compound	case	functional	remark	magnitude of the ⁷¹Ga quadrupole coupling constant C_Q, averaged over 7 sites where the metal is Ga [MHz]	minimum absolute ⁷¹Ga quadrupolar coupling constant C_Q among 7 sites where that atom is Ga [MHz]	maximum absolute ⁷¹Ga quadrupolar coupling constant C_Q among 7 sites where that atom is Ga [MHz]	1σ spread of the ⁷¹Ga NQCC (C_Q, absolute value) across 7 Ga-occupied sites [MHz]
a-InGaZnO (In:Ga:Zn = 1:4:1)	nearest metal to an H on metal at an O vacancy holding two H (charge +2)	HSE06 on r2SCAN geometries	such values missed their lab check; a learned potential made the glass; some sites include a lasting rearrangement of the glass	21.0	16.8	26.4	3.2